DFT results

Co2Ni3Pt2 in C2/m by DFT (r2SCAN) => Co-3d N(EF) per eV per Co atom 0.72, Ni-3d N(EF) per eV per Ni atom 0.82, Pt-5d N(EF) per eV per Pt atom 0.34
Ti3Nb2Ga in P-3m1 by DFT (r2SCAN) => Ti-3d N(EF) per eV per Ti atom 0.68, Nb-4d N(EF) per eV per Nb atom 0.48, Ga-4s N(EF) per eV per Ga atom 0.015, Ga-4p N(EF) per eV per Ga atom 0.17
Ni₂Cu₃ in R-3m, no. 166 by DFT (r2SCAN) => Ni-3d N(EF) per eV per Ni atom 0.90, Cu-3d N(EF) per eV per Cu atom 0.10
Ag5Zn4Ga2 in C2/m by DFT (r2SCAN) => Ag-4d N(EF) per eV per Ag atom 0.046, Zn-3d N(EF) per eV per Zn atom 0.006, Ga-4s N(EF) per eV per Ga atom 0.10, Ga-4p N(EF) per eV per Ga atom 0.39
ordered LaTe₀.₂₅S₀.₇₅ in P6₃/mmc, no. 194 by r2SCAN+rVV10 => La-5d N(EF) per eV per La atom 0.51, La-4f N(EF) per eV per La atom 0.11, Te-5s N(EF) per eV per Te atom 0.002, Te-5p N(EF) per eV per Te atom 0.037, S-3p N(EF) per eV per S atom 0.038
Sr2PdBr in P21/m by r2SCAN+rVV10 => Sr-4d N(EF) per eV per Sr atom 0.46, Pd-4d N(EF) per eV per Pd atom 0.081, Br-4p N(EF) per eV per Br atom 0.039
HfNiIr in Cmcm by DFT (r2SCAN) => Hf-5d N(EF) per eV per Hf atom 0.36, Ni-3d N(EF) per eV per Ni atom 0.51, Ir-5d N(EF) per eV per Ir atom 0.50
ZrCuIn in Cmcm, no. 63 by DFT (r2SCAN) => Zr-4d N(EF) per eV per Zr atom 1.01, Cu-3d N(EF) per eV per Cu atom 0.084, In-5s N(EF) per eV per In atom 0.014, In-5p N(EF) per eV per In atom 0.16
Cs₃Ag₂MnBr₉ in P-3m1, no. 164 by r2SCAN+U+rVV10 => Ag-4d N(EF) per eV per Ag atom 0.52, Mn-3d N(EF) per eV per Mn atom 0.12, Br-4p N(EF) per eV per Br atom 0.31
LaEuPd2 in Amm2 by DFT (r2SCAN) => La-5d N(EF) per eV per La atom 0.89, La-4f N(EF) per eV per La atom 0.076, Eu-5d N(EF) per eV per Eu atom 0.61, Eu-4f N(EF) per eV per Eu atom 0.64, Pd-4d N(EF) per eV per Pd atom 0.098
La₄ZnAl₃ in R-3m, no. 166 by DFT (r2SCAN) => La-5d N(EF) per eV per La atom 0.77, La-4f N(EF) per eV per La atom 0.10, Zn-3d N(EF) per eV per Zn atom 0.011, Al-3p N(EF) per eV per Al atom 0.37
BaMg₂ZnGa in I4mm, no. 107 by DFT (r2SCAN) => Ba-5d N(EF) per eV per Ba atom 0.97, Zn-3d N(EF) per eV per Zn atom 0.007, Ga-4s N(EF) per eV per Ga atom 0.043, Ga-4p N(EF) per eV per Ga atom 0.77
Zr2Cr4Zn3C3 in C2/c by DFT (r2SCAN) => Zr-4d N(EF) per eV per Zr atom 0.45, Cr-3d N(EF) per eV per Cr atom 0.73, Zn-3d N(EF) per eV per Zn atom 0.015, C-2p N(EF) per eV per C atom 0.12
Fe₂Pt in I4₁/amd, no. 141 by DFT (r2SCAN) => Fe-3d N(EF) per eV per Fe atom 0.69, Pt-5d N(EF) per eV per Pt atom 0.22
Pd₄CuInP in P4/mmm, no. 123 by DFT (r2SCAN) => Pd-4d N(EF) per eV per Pd atom 0.21, Cu-3d N(EF) per eV per Cu atom 0.077, In-5s N(EF) per eV per In atom 0.044, In-5p N(EF) per eV per In atom 0.34, P-3p N(EF) per eV per P atom 0.37
Ba₂Sr₂Au₃ in I2₁3, no. 199 by DFT (r2SCAN) => Ba-5d N(EF) per eV per Ba atom 0.85, Sr-4d N(EF) per eV per Sr atom 0.52, Au-5d N(EF) per eV per Au atom 0.034